Computed values

## Fe3Co2Ni in Cmmm, +3% biaxial strain in the (001) plane
EAM (force field) results
remark: doubtful: it relaxed to a cell whose proportions differ from the given one's by over 8%
energy relative to the unstrained cell: 6.833 meV/atom
mean in-plane stress, positive in tension: 3.429 GPa

## Hf₂ZrTaSe₈ in P2/m, monoclinic
r²SCAN results
remark: doubtful
density of states within about 0.4 eV of the Fermi level: 0.241 states/eV per atom